First-principles data

| crystal | symmetry | system | method | work function Φ [eV] |
|---|---|---|---|---|
| orthorhombic ordered PdGe0.5Si0.5 | No. 31 | (010) facet, 11.6 Å film | r2SCAN | 4.77 |